First-principles data

compound & symmetry & case & functional & remark & result \\
\hline
orthorhombic S$_5$Ta$_2$ & Pbam & - & DFT-PBE & - & formation energy -0.67 eV per atom \\
orthorhombic Nb$_3$W & Pmma & - & PET-OMAD-S (machine-learned potential) & without LO-TO splitting & highest zone-center phonon frequency 237 cm⁻¹ \\
cubic rubidium hexaiodoplatinate & Fm$\bar{3}$m & ε$_{biax}$ = +1.5% in the (001) plane & DFT-PBEsol & - & energy relative to the unstrained cell 0.707 meV/atom; mean in-plane stress, positive in tension 0.187 GPa \\
trigonal F$_6$Mg$_2$Sr & P$\bar{3}$m1 & - & revPBE+D3(BJ) & - & mean electron effective mass 0.51 electron masses \\